DFT results

[DFT (PBEsol)] hexagonal TiNiIn (space group P63/mmc): resistivity at 300 K = 46.8 μΩ cm
[DFT-LDA] orthorhombic RbH2I (space group Pmmn): calculated smallest direct gap = 3.844 eV
[EAM (force field)] trigonal TiTa2W3 (space group P-3m1): bulk modulus = 211 GPa
[hybrid DFT (HSE06)] tetragonal LuPd2Ag (space group P4/mmm): elastic Debye temperature = 260.6 K
[mBEEF] rhombohedral SnPb3Se3Te (space group R3m): mean electron effective mass = 0.39 electron masses
[HSE06+D3(BJ)] TaNb3Se2 (space group P4mm) (remark: without LO-TO splitting): highest zone-center phonon frequency = 276 cm⁻¹
[hybrid DFT (HSE06)] orthorhombic CaScZn4 (space group Pmmm), +2% (001) biaxial strain: volume = 20.0 Å³ per atom
[SevenNet-0 (machine-learned potential)] rhombohedral Li4ZnN2 (space group R-3m): bulk modulus = 68 GPa
[MACE-MPA-0 (machine-learned potential)] tetragonal MgPtAl5 (space group P4/mmm): lowest optical phonon at the zone centre (negative if imaginary) = 124.7 cm⁻¹
[PBE0+SOC] InGa2AlSb2As2 (space group Cm), -3% uniaxial strain along [001]: volume = 26.8 Å³ per atom
[hybrid DFT (HSE06)] tetragonal In2SbTe (space group P4/mmm) (remark: without LO-TO splitting): highest zone-center phonon frequency = 136 cm⁻¹
[hybrid DFT (HSE06)] tetragonal TiPtNiZn (space group I-4m2), -0.75% uniaxial deformation along [100] (remark: doubtful: the average over energy may be far from the value at the Fermi level itself, and can even change the other way): density of states within about 0.2 eV of the Fermi level = 0.104 states/eV per atom
[GFN1-xTB (tight binding)] tetragonal GeSi2 (space group I-4m2), -1% (001) biaxial strain: calculated smallest direct gap = 0.594 eV
[DFT (PBEsol)] Mg4P2O (space group I4/mmm): static dielectric constant = 32.4
[DFT (PBEsol)] trigonal V3WAl2C2 (space group P3m1): elastic constant C33 = 337.4 GPa, elastic constant C44 = 158.4 GPa, Poisson's ratio (Hill average) = 0.209, longitudinal speed of sound in a polycrystal = 7.280 km/s, transverse speed of sound in a polycrystal = 4.417 km/s, elastic Debye temperature = 633.7 K
[SOGGA] HfNi (space group P4/nmm) (remark: without LO-TO splitting): highest zone-center phonon frequency = 184 cm⁻¹